According to r2SCAN meta-GGA, an O atom (bonded to 2 In and 1 Zn; 2.88 Å from the defect) at an O vacancy (charge +2; the missing O was bonded to 2 In and 1 Zn; nearest metals In at 2.2 Å, In at 2.4 Å, Zn at 2.6 Å, Zn at 3.7 Å and Zn at 3.7 Å) in amorphous InGaZnO4 of low density (5.53 g/cm³) (remark: not checked against measurements; a learned potential made the glass; without the cell's charged background, about 0.2 eV higher per unit of positive charge; with the core hole its sign may differ) has an initial-state O 1s binding energy relative to the average for oxygen in the defect-free film of 0.10 eV and an O 1s binding energy shift in the initial-state approximation, relative to the same atom without the defect of 0.52 eV.